crystal & symmetry & method & formation energy [eV/atom] \\
\hline
Ba$_4$Zn & I4/m & PET-OMat-S (machine-learned potential) & -0.1 \\